monoclinic Pd8Si2Bi (No. 12) by SevenNet-0 (machine-learned potential) (remark: doubtful: it relaxed to a cell whose proportions differ from the given one's by over 8%) → volume 16.3 Å³ per atom
trigonal TaWS2Te2 (No. 156), (0001) plane strained biaxially by -2.4% by r2SCAN+D3(BJ) (remark: doubtful: the average over energy may be far from the value at the Fermi level itself, and can even change the other way) → density of states within about 0.4 eV of the Fermi level 0.503 states/eV per atom
orthorhombic ordered W1.5Mo0.5Si (No. 42), uniaxially strained by -1% along [100] by r²SCAN → density of states within about 0.2 eV of the Fermi level 0.584 states/eV per atom, energy relative to the unstrained cell 1.608 meV/atom, uniaxial stress, positive in tension -3.537 GPa
monoclinic C6N12O16 (No. 14) by HSE06+D3 → shortest distance from N to its first shell of neighbours 1.201 Å, longest distance from N to its first shell of neighbours 1.404 Å
tetragonal Fe5Si7 (No. 107) by GGA-PBEsol → density of states within about 0.4 eV of the Fermi level 0.817 states/eV per atom, spin polarisation near the Fermi level -17.19 %, largest spin moment on one atom 0.404 μB
cubic CrRh3 (No. 221), ε = +3.6% along [111], all other strain components zero by LAK → magnetic moment 0.45 μB per atom
tetragonal NiAu3In (No. 107), pressurized to 10 GPa by r²SCAN → lattice constant a 3.068 Å, lattice constant c 16.87 Å, density 15.99 g/cm³, mean distance to the nearest neighbour 2.700 Å, shortest distance from In to its first shell of neighbours 2.856 Å, longest distance from In to its first shell of neighbours 3.693 Å
tetragonal Cs2NbBr2I4 (No. 139) by rSCAN (remark: doubtful: it includes the strain energy of another functional's geometry) → formation energy -1.40 eV per atom
monoclinic ordered BCl0.5Br2.5 (No. 6) by PET-MAD-S 1.6+D3(BJ) (machine-learned potential) (remark: without LO-TO splitting) → highest zone-center phonon 879 cm⁻¹
rhombohedral Mg2HfGeO6 (No. 146), R3-ordered, unlike-pair fraction 54% by SCAN (remark: doubtful: it includes the strain energy of another functional's geometry) → energy relative to the R3 order with 46% unlike pairs 19.05 meV/atom
hexagonal Er3Gd2Si3C (No. 193) by PBE+U → formation energy -0.59 eV per atom
trigonal Pb3Sn3S4Se2 (No. 156), ε = -3% along [11-20], all other strain components zero by CAM-B3LYP (remark: doubtful: it relaxed to a cell whose proportions differ from the given one's by over 8%) → calculated smallest direct gap 3.168 eV, energy relative to the unstrained cell 5.978 meV/atom, uniaxial stress, positive in tension -2.262 GPa
hexagonal ordered Sn2CTe0.5Se0.5 (No. 187), pressurized to 6 GPa by rMS-RPBEl → calculated band gap 0.00 eV
CaIn2Pb (P4/mmm) by LAK → density of states within about 0.2 eV of the Fermi level 0.432 states/eV per atom, mean Fermi velocity 8.258 10⁵ m/s
rhombohedral SiCl3 (No. 148) by r2SCAN+D3(BJ) → electron effective mass 1.44 electron masses
rhombohedral Co5In2Ni (No. 160) by PBEsol+DMFT → largest lasting moment of a d shell in the paramagnet 1.180 μB, largest instantaneous moment of a d shell 1.740 μB, mass enhancement of the quasiparticles 2.639